Q: What does HSE06 give for FeRh4ZnSnPb [I-4m2, tetragonal] (remark: doubtful: it includes the strain energy of another functional's geometry)?
A: The energy of mixing ΔE_mix (reference states: FeRh4ZnPb2 and FeRh4ZnSn2, both in space group P4/mmm) is 1.107 meV/atom.